First-principles data

Mg2SeTe (P-4m2) by HSE06 => calculated smallest direct gap 2.814 eV